Calculated properties

crystal	functional	remark	lattice constant c [Å]	expt.
macedonite (PTO)	rev-vdW-DF2	doubtful	4.206	a = 3.896, c = 4.136 Å (tetragonal perovskite type)